Simulation summary

Compound & Space group & Method & Heat of formation [eV atom⁻¹] \\
\hline
Sn4PtPdCa2 & Amm2, #38 & r2SCAN meta-GGA & -0.72 \\
Pt2SbTe3 & P-3m1 & r2SCAN+rVV10 & -0.41 \\
Ti4HfS8 & R-3m, #166 & r2SCAN meta-GGA & -1.64 \\
BiY3O6 & Cmc21, #36 & r2SCAN meta-GGA & -3.14 \\